The band of the torsion of OH bonded to Hf (one mode per cell) at the reacting site before the step Hf-O-H* + Ti(OMe)4 → Hf-O-Ti(OMe)3* + MeOH (earlier: HfCl4 binds at O-H and loses Cl as HCl, then H2O replaces the grafted group's Cl with OH, releasing HCl (three times)) on Q³ α-cristobalite SiO$_2$(101) surface (4.9 SiOH nm⁻²) (1.6 nm² cell) was studied in PBEsol (remark: such values missed their lab check in r2SCAN+rVV10; less sure, as it couples to atoms that were held), where its ν̃_harm equals 419 cm⁻¹.
Decohesion between adjacent (0001) planes in PtSe$_2$ [No. 164] (1T polytype, cut between atomic planes 2.70 Å apart, with Se outermost on both sides) was studied in rev-vdW-DF2 on rescaled r2SCAN+rVV10 geometries (remark: not checked against measurements), where its relaxed W$_{sep}$ (1×1 cell, total for the two surfaces) equals 0.362 J/m², its rigid W$_{sep}$ (both faces together, unrelaxed) equals 0.369 J/m² and its maximum of the rigid traction-separation curve, estimated at the opening of the r2SCAN+rVV10 maximum equals 1.48 GPa.
Scandium substituting for aluminum in corundum (Al$_2$O$_3$) (charge +1, spin 1/2, about C1 symmetry, nucleus: Sc with 6 O at 1.98 to 2.12 Å, part of the defect, 4.29 Å from the atom with the most spin) was studied in DD-PBE0 on HSE06 geometries (remark: transition-metal guests' couplings missed their lab check), where its isotropic component of the ⁴⁵Sc hyperfine interaction equals 4.71 MHz and its axial ⁴⁵Sc HFC parameter b (A$_∥$ = A$_{iso}$ + 2b) equals 1.53 MHz.
A niobium–silicon defect pair (Nb$_{\mathrm{Zr}}$–Si$_{\mathrm{Zr}}$) in baddeleyite (O$_2$Zr) (charge -1, spin 1, about C1 symmetry, nucleus: O with 3 Zr at 2.14 to 2.22 Å and 1 Nb at 2.21 Å, 2.21 Å from the atom with the most spin) was studied in HSE06, where its ¹⁷O Fermi contact term equals 0.91 MHz, its A$_{dip}$(¹⁷O) (A∥ = A$_{iso}$ + 2A_dip) equals -2.37 MHz, its ¹⁷O quadrupolar coupling constant C$_Q$ equals -1.07 MHz, its nuclear quadrupole coupling asymmetry η equals 0.27, its Voronoi spin population of the atom equals 0.053 electrons and its p-projected spin magnetization within the atom's PAW sphere equals 0.007 electrons.
Within RPBE on rescaled r2SCAN geometries, a substrate-free layer, 1.13 nm thick, parallel to the (11$\bar{2}$0) plane of MoP [No. 187] (7 atomic layers, with 5.6 H atoms/nm² adsorbed in an ordered layer on the top face, 300 K, current along [0001]) (remark: not checked against measurements; functionals differ widely on its moments) is found to have a Sharvin conductance per width G$_{Sh}$/W at a Fermi-level offset of -0.2 eV of 6.71 G₀/nm, a Sharvin conductance per width G$_{Sh}$/W at a Fermi-level offset of -0.1 eV of 6.36 G₀/nm, a Sharvin conductance per width G$_{Sh}$/W at a Fermi-level offset of +0.1 eV of 7.23 G₀/nm and a Sharvin conductance per width G$_{Sh}$/W at a Fermi-level offset of +0.2 eV of 6.94 G₀/nm.
Within r2SCAN, Fe on Hf's site at the coherent twin boundary through the cations on (111) in HfN [Fm-3m] is found to have a Q$_{Bader}$(Fe), site nearest the fault plane of 0.84 e, a nearest-neighbour distance of Fe at the site closest to the fault plane of 2.35 Å, an iron Bader net charge away from the fault (bulk-like site) of 0.96 e, a shortest bond length of Fe in the bulk-like region away from the fault of 2.266 Å and a ΔV$_{rel}$ at a site remote from the fault plane of -2.2 Å^3.
Within RPBE//r2SCAN+rVV10, the reaction La(OiPr)3* → La vacancy + La(OiPr)3(g) at a top La atom (originally bonded to 8 Cl) on (10$\bar{1}$0) facet of LaCl$_3$ (1.96 nm² cell) (remark: not checked against measurements) is found to have an E$_{des}$ of the etch product of 0.79 eV.
Within harmonic transition-state theory on r2SCAN+rVV10//rev-vdW-DF2, N$_2$O* dissociation to N$_2$* + O* at the (111) surface of platinum (remark: the same calculation in rev-vdW-DF2 missed its lab check on barriers) is found to have a base-10 logarithm of the forward reaction rate constant in s⁻¹ at 200 °C of 8.3, a base-10 logarithm of the forward reaction rate constant in s⁻¹ at 300 °C of 8.9, a base-10 logarithm of the forward reaction rate constant in s⁻¹ at 400 °C of 9.4, a log10 of the backward rate constant in site⁻¹ s⁻¹ at 300 °C and unit coverages of -8.5 and a common logarithm of the reaction probability per molecule striking the surface from the gas at 300 °C of -3.4.
diamond (Fd-3m) with 0.781% of the C atoms replaced by Bi (1.4×10²¹ cm⁻³) (periodic array of neutral dopants, at the undoped r2SCAN lattice, no spin-orbit coupling) was studied in LAK on r2SCAN geometries (remark: not checked against measurements; its carriers are neither clearly free nor bound), where its bismuth character of the conduction band edge equals 8.0 % and its conduction-band-edge spin splitting ΔE$_c$ (minority − majority) equals 0.019 eV.
Within rev-vdW-DF2//r2SCAN+rVV10, the reaction O(surface) + H2S(g) → S(surface) + H2O(g) on initially clean MgO(100) after S-for-O substitution at 0.7 nm⁻² (1.41 nm² cell) (remark: not checked against measurements) is found to have an average reaction energy from zero to this coverage of 0.29 eV.
An O atom (bonded to 2 In and 2 Ga; 3.03 Å from the defect) at interstitial H (charge -1; as a hydroxyl; nearest metals Ga at 2.3 Å, Ga at 2.3 Å, Ga at 2.7 Å, In at 2.8 Å and In at 2.9 Å) in amorphous indium gallium zinc oxide with an atomic ratio of In:Ga:Zn = 2:3:1 was studied in r2SCAN (remark: such values missed their lab check; a learned potential made the glass; metals trap two of the electrons, and in HSE06 such forms are almost never as stable as charge +1), where its ¹⁷O NMR quadrupolar coupling parameter C_Q equals -1.85 MHz and its asymmetry parameter of the nuclear quadrupole interaction equals 0.89.
NH$_3$(ads) → NH$_2$(ads) + H(ads) on Ir(111) at an O precoverage of 9.7 nm⁻² (1.03 nm² cell) was studied in RPBE//rev-vdW-DF2 (remark: the layer rearranges into a higher form than its reference, and a lower one may exist; the barrier may be too high, as the path starts above the reactants' lowest state; the search may have missed a lower arrangement of the layer), where its energy barrier for the surface reaction from the adsorbed initial state equals 1.97 eV and its reverse barrier referenced to the products adsorbed separately equals 0.30 eV.
Within RPBE//r2SCAN+rVV10, a neutral Sb atom on Si's site in clean Si(001)-(2×1) surface, ε$_{xx}$ = ε$_{yy}$ = −3.0% (2.22 nm² cell) (remark: r2SCAN+rVV10 missed its lab check; may include the trapping of the dopant's carrier) is found to have a segregation energy to the 6th atomic layer from the 9th (negative = energetically favored) of -0.10 eV.
Within r2SCAN, the 13 non-hydroxyl O atoms (those within 4 Å of the defect) at interstitial H (charge -1; as a hydroxyl; nearest metals Zn at 2.3 Å, In at 2.5 Å, Zn at 2.6 Å, In at 2.8 Å and In at 2.8 Å) in amorphous indium gallium zinc oxide with an atomic ratio of In:Ga:Zn = 2:1:3 (remark: not checked against measurements; a learned potential made the glass; it may ionize in a larger cell; metals trap two of the electrons, and in HSE06 such forms are almost never as stable as charge +1; without the cell's charged background, about 0.2 eV higher per unit of positive charge) is found to have an average O 1s XPS binding-energy shift (initial-state approximation, referenced to the same atoms without the defect) of 0.11 eV.
Within HSE06, an Al atom (bonded to 4 O at 1.73 to 1.82 Å; 3.2 Å from the defect's centre; 1.6 Å into the amorphous Al2O3 from the interface at the Ga face (0001) of GaN) at an O vacancy with added H (charge +3; 2.7 Å into the amorphous Al2O3 from the interface at the Ga face (0001) of GaN) in a stack of GaN(0001) with an overlayer of Al$_2$O$_3$ (remark: one small model of the interface; the glass has partly ordered; includes a wider rearrangement of the stack; atoms move off their sites; the passivant doesn't stay bonded at the defect) is found to have a q$_{IAO}$(Al) in the ground state of 1.32 e.
Within HSE06-D3(BJ)//r2SCAN+rVV10, the etch step *GeF2 + *O + HF(g) + HF(g) → *GeF2-F + *O-H + HF(g) (HF splitting its H-F bond over GeF2 and O, with a second HF as the proton's relay) on fluorinated rutile GeO$_2$(110) with 5.6 terminal and 5.6 bridging F per nm² (at a site with one Ge that starts bonded to O at 1.84, O at 1.84, O at 1.86, O at 1.86, F at 1.92 and F at 1.92 Å, 1.07 nm² cell) (remark: not checked against measurements; sensitive to the slab's thickness) is found to have a reaction barrier measured from the adsorbed initial state of 1.96 eV and a TS energy relative to isolated reactants of 1.31 eV.
A surface Cu atom (bonded to 9 Cu, and to N of the adsorbate; 0.3 Å above the adsorbate-free surface's top heavy atom; Cu-Cu 2.52 to 2.71 Å, Cu-adsorbate N 2.34 Å) beside intact adsorbed W(NtBu)2(NMe2)2 on clean Cu(111) (coverage 0.67 per nm²) was studied in RPBE ΔSCF on r2SCAN+rVV10 geometries (remark: its lab check passed, but had no case like this), where its BE(Cu 2p3/2) relative to the Fermi edge with single-line experimental calibration equals 932.54 eV and its XPS chemical shift of Cu 2p3/2 from the substrate component equals -0.27 eV.
Within HSE06, lithium substituting for boron in BN [No. 216] (with the pure elements as reservoirs) (remark: not checked against measurements) is found to have an E$_{form}$ (E$_F$ at midgap) of 4.43 eV, a most stable charge state with the Fermi level at midgap of -2 e, a charge-state +1 formation energy (E$_F$ at the VB maximum) of 7.05 eV, a charge-state 0 formation energy (E$_F$ at the VB maximum) of 7.51 eV, a charge-state -1 formation energy (E$_F$ at the VB maximum) of 8.51 eV and a charge-state -2 formation energy (E$_F$ at the VB maximum) of 10.22 eV.
Within r2SCAN, rhodium substituting for aluminum in Al$_3$As$_4$In [No. 215] (an ordered alloy) is found to have a nearest-neighbour distance d$_{NN}$ of Rh (neighbour: As), charge +2 of 2.39 Å, an off-centre displacement of the Rh atom at charge +2 of 0.02 Å, a nearest-neighbour distance d$_{NN}$ of Rh (neighbour: As), charge +1 of 2.41 Å, an off-centre displacement of the Rh atom at charge +1 of 0.03 Å, a nearest-neighbour distance d$_{NN}$ of Rh (neighbour: As), charge -2 of 2.44 Å and an off-centre displacement of the Rh atom at charge -2 of 0.09 Å.
Within r2SCAN on HSE06 geometries, a niobium–strontium defect pair (Nb$_{\mathrm{Hf}}$–Sr$_{\mathrm{Hf}}$) in monoclinic HfO$_2$ [No. 14] (charge 0, spin 1/2, about C1 symmetry, nucleus: Hf with 7 O at 2.02 to 2.46 Å, 2.03 Å from the atom with the most spin) (remark: this charge is never the stable one) is found to have a Voronoi spin population of the atom of -0.014 electrons.
Within r2SCAN, Ag$_{\mathrm{i}}$ migration in NV$_2$ [No. 162] is found to have a net atomic charge of Ag from Bader analysis, lowest-energy state of -1.10 e, a magnetic moment of Ag in the lowest-energy state of 0 μB, a defect-induced volume change upon relaxation, lowest-energy state of 21.3 Å^3 and a nearest silver-vanadium separation in the lowest-energy state of 2.30 Å.
an O vacancy with added NH near the interface of amorphous SiO2 on amorphous InGaZnO4 (1.3 Å into the amorphous InGaZnO4 from interface 1) was studied in HISS (remark: one site in one model; the passivant doesn't stay bonded at the defect; the defect moves or rebonds away from this site; an unsure charge correction; the same calculation in HSE06 missed its lab check), where its E(+6/0) − E$_V$, with E$_V$ of amorphous InGaZnO$_4$ equals 1.86 eV.
the reaction SiH4* → SiH3* + H* on Ni/Si-terminated NiSi(111) precovered with 8.6 CO per nm² (1.16 nm² cell) was studied in optB88-vdW//rev-vdW-DF2 (remark: the same calculation in rev-vdW-DF2 missed its lab check on clean surfaces' barriers; the surface itself rearranges; the layer rearranges into a higher form than its reference, and a lower one may exist; the barrier may be too low, as DFT didn't follow the whole path), where its energy barrier for the surface reaction from the adsorbed initial state equals 1.34 eV, its reverse barrier referenced to the products adsorbed separately equals 1.77 eV and its E$_a$,app (from the gas-phase reactant) equals 0.97 eV.
A C atom (bonded to 3 H and O) of intact adsorbed SiMe3(OMe) on distorted form of the adsorbate-free c-TaN(100) surface (coverage 0.65 per nm²) was studied in PBEsol ΔSCF on r2SCAN+rVV10 geometries (remark: its lab check passed, but had no case like this; the thin slab distorts; the surface is metastable, as it has a lower form; the slab is probably too thin, so it may be 0.4 eV off; at best metastable, as a reacted form is lower), where its BE(C 1s) relative to the Fermi edge with single-line experimental calibration equals 287.34 eV.
Within r2SCAN-D4//ωB97X-D3(BJ), the reactant complex of the gas-phase oxidative addition NbCp(CO)3 + CH3OH → NbH(CH3O)Cp(CO)3 (singlet) (remark: not checked against measurements) is found to have a ΔH(298 K) relative to separated reactants of -101.1 kJ/mol.
Within RPBE + harmonic transition-state theory on rescaled r2SCAN geometries and vibrations, F$_{\mathrm{i}}$ migration in CTa$_2$ [No. 164] (in the fastest direction, within the (001) plane, under 1 bar of F2, as if the solution stayed dilute and no compound formed) (remark: not checked against measurements; one saddle of the network is mostly a move of host atoms, with an assumed prefactor) is found to have a log10 P (permeability in atoms/m/s, T = 400 °C) of 7.6 and a log10 P (permeability in atoms/m/s, T = 800 °C) of 11.4.
Within PBEsol, Ni substituting for Rh at the Σ5 (310)[001] symmetric tilt grain boundary in CsCl-type RhAl (one solute atom per 0.84 nm²) (remark: not checked against measurements) is found to have a minimum segregation energy over all sites, relative to a substitutional site in bulk RhAl (negative if bound) of -0.60 eV.
Within HSE06, an aluminum–aluminum defect pair (Al$_{\mathrm{Si}}$–Al$_{\mathrm{Si}}$) in β-N$_4$Si$_3$ [No. 176] (charge -1, spin 1/2, about Cs symmetry, nucleus: Si with 4 N at 1.69 to 1.75 Å, 4.4 Å from the atom with the most spin, mean of 2 alike) is found to have a Voronoi spin population of the atom of 0.000 electrons.
Within LAK on r2SCAN geometries, a Ga atom (bonded to 5 O at 1.83 to 2.22 Å) in amorphous In-Ga-Zn oxide (In:Ga:Zn = 1:2:1) (defect-free, quenched sample 8) (remark: such values missed their lab check; a learned potential made the glass) is found to have a NQCC C_Q for Ga-71 of -20.7 MHz.
Within r2SCAN, an O atom (neighbours Zn at 1.88 Å (which has 3 O), Zn at 2.01 Å (4 O), Zn at 2.02 Å (4 O), Zn at 2.10 Å (4 O); 2.3 Å from the defect) at an O vacancy with one H 4.0 Å away (charge 0; as H on metal; the missing O was bonded to 4 Zn; the metals nearest to the vacant site are Zn at 1.7 Å, Zn at 1.9 Å, Zn at 2.0 Å, In at 2.5 Å and Zn at 3.2 Å) in amorphous indium gallium zinc oxide with an atomic ratio of In:Ga:Zn = 5:1:6 (remark: not checked against measurements; a learned potential made the glass; it may ionize in a larger cell; this form is never the stable one in HSE06) is found to have a one-third of the trace of the ¹⁷O hyperfine tensor of -29.5 MHz, a smallest-magnitude principal value of the ¹⁷O hyperfine tensor of -17.9 MHz, an oxygen-17 principal hyperfine parameter A of intermediate magnitude of -18.4 MHz and a largest-magnitude principal value of the ¹⁷O hyperfine tensor of -52.2 MHz.
Mo interstitial in hydrogenated amorphous silicon carbonitride (a-SiCN:H, 21 at.% H) (charge 0, mean over cells' lowest sites) was studied in r2SCAN+rVV10 on r2SCAN geometries (remark: not checked against measurements; the glass is a bond-switching model; the guest binds to a flaw of the glass in some cells; the glass settled further in some cells), where its solution energy with respect to elemental bulk Mo equals 0.25 eV and its dissolution energy with respect to a free Mo atom equals -5.74 eV.
A Ga atom (bonded to 5 O at 1.88 to 2.09 Å) in amorphous indium gallium zinc oxide with an atomic ratio of In:Ga:Zn = 1:3:2 (defect-free, quenched sample 6) was studied in LAK on r2SCAN geometries (remark: such values missed their lab check; a learned potential made the glass), where its NQCC C_Q for Ga-71 equals -13.7 MHz.